{"compound": "Ca2In6Cd", "space_group": "#164", "system": "same cell size and shape as Sr2In6Cd", "method": "PBEsol", "mean nearest-neighbour distance [angstrom]": 3.057, "⟨dNN⟩ (Ca site, 18-fold coordination) [angstrom]": 3.756}
{"compound": "VSi2", "space_group": "I4/mmm", "method": "r2SCAN+D3(BJ)", "density of electronic states g(E) within roughly 0.2 eV on either side of the Fermi level [states/eV per atom]": 0.371, "mean Fermi speed [10⁵ m/s]": 5.463}
{"compound": "ordered ZnS0.625Se0.25Te0.125", "space_group": "#156", "method": "PBEsol", "cell volume per atom [Å3/atom]": 21.0}
{"compound": "Nb2Mn3Al", "space_group": "P4/mmm", "method": "r2SCAN-L", "remark": "doubtful: it includes the strain energy of another functional's geometry", "formation energy [eV atom⁻¹]": -0.14}